formula  case  method  remark  result
sinoite (disilicon dinitride oxide)  bismuth substitutional on silicon, defect charge -2, electron spin 1/2, point symmetry ~C1  r2SCAN on HSE06 geometries  this charge is never the stable one  total spin population on the Bi atoms 0.54 electrons; total spin population on the N atoms 0.32 electrons; total spin population on the O atoms 0.10 electrons; total spin population on the Si atoms 0.04 electrons
bixbyite yttria  bismuth substitutional on yttrium, S = 1/2 center of charge +1 and roughly S6 symmetry, on the Y site coordinated by 6 O at 2.28 Å on average  r2SCAN on HSE06 geometries  this charge is never the stable one  total spin population on the Bi atoms 0.18 electrons; total spin population on the O atoms 0.80 electrons; total spin population on the Y atoms 0.03 electrons